Calculated properties

According to r2SCAN, cubic Ag₆Mg₉Ni (Pm3̄m) has a mean atomic volume of 17.9 Å³/atom.
According to vdW-DF3-opt2, monoclinic InO₃P (P2₁) has a mean atomic volume of 15.8 Å³/atom.